{"compound": "AgBiP2O7", "space_group": "P21/c", "method": "r2SCAN", "hole mass (at 21° from [101]) [m_e]": 8.9, "hole mass (along b) [m_e]": 16, "hole mass (at 22° from a) [m_e]": 32}